DFT results

We ran DFT-PBEsol on Ru on Ge's site in zinc-blende GeSi in F-43m (ordered model, neutral) (remark: from a small supercell, whose images affect the defect strongly) and found that its on-site force constant of Ru (in any direction) is 17.6 eV/Å².
We ran DFT-PBEsol on a substitutional Ru dopant in diamond (carbon) (neutral charge state) (remark: from a small supercell, whose images affect the defect strongly) and found that its on-site force constant of Ru (in any direction) is 46.6 eV/Å².
We ran DFT-PBEsol on Ru at the Si position in β-silicon carbide (neutral charge state) (remark: from a small supercell, whose images affect the defect strongly) and found that its on-site force constant of Ru (in any direction) is 19.1 eV/Å².